Formula; Symmetry; System; Functional; Theoretical energy gap [eV]
Ca5Ga2As6; Pbam; -1.2% biaxial strain in the (100) plane; PBE0; 1.47